rVV10 gives matlockite-type BaClF (space group P4/nmm) a longitudinal sound velocity of 4.10 km s⁻¹, a shear wave velocity of 2.13 km s⁻¹ and a θD of 248 K.